r2SCAN+rVV10 gives Mn2TaAs2F3 (C2, no. 5) a maximum altermagnetic splitting ΔE_max of 0.13 eV, an average altermagnetic (AM) splitting of opposite-spin bands of 0.025 eV and an altermagnetic (AM) stabilisation energy ΔE = min(E_non-AM) − min(EAM) of 7.4 meV per magnetic atom.

r2SCAN+U gives FeClF2 (P4_2/mnm, no. 136) a maximum atomic magnetic moment μ_max of 3.99 Bohr magnetons, a volume magnetization μ0M of 0.00 T and a lowest energy among non-FM spin configurations, referenced to FM of -85.1 meV per magnetic atom.

r2SCAN predicts that CsCuTe2 (Pmmm) has a ΔEf of -0.57 eV/atom.

r2SCAN predicts that Sc4OsCl4 (C2/c) has a crystallographic density Dx of 4.30 g/cm³, an E_compound − E_competing phases of -82 meV per atom and an E_coh of 4.97 eV/atom.

r2SCAN gives RbLuSe2 (R-3m, no. 166) a theoretical band gap Eg of 2.35 eV.

r2SCAN predicts that ReIr (P4/mmm, no. 123) has a crystallographic density Dx of 21.89 g/cm³, an E_coh of 7.49 eV/atom and a total DOS at the Fermi energy of 0.904 per eV per atom.

r2SCAN+rVV10 predicts that Li2CrTi2OF14 (I4_1/a, no. 88) has a crystallographic density Dx of 2.96 g/cm³ and an E_coh of 4.72 eV/atom.

r2SCAN+rVV10 predicts that LiBa2SrN (Cmcm, no. 63) has a ΔEf of -0.40 eV/atom.

r2SCAN+D4 gives SbF3 (P4_2/mnm, no. 136) a crystallographic density Dx of 4.50 g/cm³. Measurements on SbF3 (Ama2) find a density of 4.38 g/cm³ (288 to 298 K).

r2SCAN+rVV10 predicts that HfF4 (I4/mmm) has a B0 of 74 GPa.

HSE06 gives LaYSnI2 (P2/m, no. 10) a theoretical minimum direct band gap of 0.39 eV.

HSE06 predicts that BaAg2TiSe4 (Ama2, no. 40) has a theoretical band gap Eg of 2.10 eV.

constrained RPA (on PBEsol's bands without spin) predicts that CuZn(OH)3Cl (P2_1/m, no. 11) has an ion-to-ion electron-transfer cost over the orbitals' spread due to hopping of 5.89, a U/W (cRPA, frontier d bands) of 5.13 and a cRPA Hubbard U for the frontier d bands of 3.5 eV.

r2SCAN+U gives MnCl3 (Fddd, no. 70) a net magnetization of 0.00 μB/atom.

r2SCAN predicts that CaCoGe (Pnma, no. 62) has a net magnetization of 0.00 μB/atom.

r2SCAN+U predicts that BaMnTeO6 (Imma, no. 74) has a net magnetization of 0.00 μB/atom.

r2SCAN+U gives WF3 (Fd-3m, no. 227) a crystallographic density Dx of 4.65 g/cm³ and an E_compound − E_competing phases of 29 meV per atom.

PBEsol+DMFT at 600 K gives rhombohedral BiFeO3 (R3c, no. 161) (double counting: following, kelvin: 600) a DMFT magnetic-ion character of the band-edge states (lesser of the two edge values, 0 if there is no gap or a broad band defines it) of 19 %.

r2SCAN+U gives LiMn3Cr2O8 (Cm) a ΔEf of -2.20 eV/atom.

r2SCAN+rVV10 predicts that KBF4 (I41/a) has a theoretical minimum direct band gap of 9.05 eV.

r2SCAN+U gives RbCuNiF6 (F-43m) a net magnetization of 0.00 μB/atom.

PBE gives LiGdPdGe (F-43m) a ΔEf of -0.70 eV/atom.

r2SCAN+rVV10 predicts that EuCl2 (P-62m, no. 189) has a cell volume per atom of 24.3 A^3/atom.

r2SCAN+D4 predicts that (HClO)2(Cl2) (P2_1/c, no. 14) has a ΔEf of -0.35 eV/atom.

PBE gives KCuCl2 (I-42d, no. 122) an E_compound − E_competing phases of 46 meV per atom.

HSE06 gives SrGaSiH (P-3m1, no. 164) a theoretical band gap Eg of 0.73 eV.

r2SCAN gives LiSr2PdH5 (Pmmm, no. 47) a ΔEf of -0.57 eV/atom.

r2SCAN+rVV10 predicts that K3As7 (R3m, no. 160) has a K0 of 15 GPa, a shear modulus G of 6 GPa and a Young's modulus of 16 GPa.

r2SCAN gives LaMg2Ag (Fm-3m, no. 225) a crystallographic density Dx of 5.16 g/cm³, an E_coh of 2.65 eV/atom and a total DOS at the Fermi energy of 0.37 per eV per atom.

PBEsol against the same mixture gives Ra2SrMoO6 (I4/m, no. 87) (compare: mixture) a ΔE vs. competing-phase mixture (PBEsol) of -56 meV per atom.

r2SCAN linear response, Monte Carlo predicts that Sr2CrOsO6 (I4/m, no. 87) (transition: Curie) has a Curie temperature from linear response of 567 K. In the lab, Sr2CrOsO6 (double perovskite) shows a Curie temperature of 725 K.

HSE06 gives K4BaO3 (I-4m2, no. 119) a theoretical minimum direct band gap of 3.15 eV, a crystallographic density Dx of 3.04 g/cm³ and an E_compound − E_competing phases of 65 meV per atom.